Task: estimate the DFT-HSE06 result for Co2PdAl4 (Imm2).
Answer: density of states N(E) averaged over approximately E_F ± 0.2 eV 0.331 states/eV per atom